Calculated properties

According to vdW-DF3-opt2, ordered Si₀.₇₅Ge₀.₂₅S in Cm, monoclinic has an energy of mixing ΔE_mix (reference states: SiS and GeS, both in space group Cmc21) of 3.327 meV per atom. According to DFT-r2SCAN, NbRuBi in F-43m has an E_form of -0.15 eV/atom. According to LAK, L12 Ni₃Sn has an average DOS within approximately ±0.2 eV of the Fermi level of 0.728 states/eV per atom and an average band velocity magnitude at EF of 1.423 10⁵ m/s. At the r2SCAN+D3(BJ)+SOC level, Sn₂YZn in I4/mmm, tetragonal shows an E_form of -0.45 eV/atom.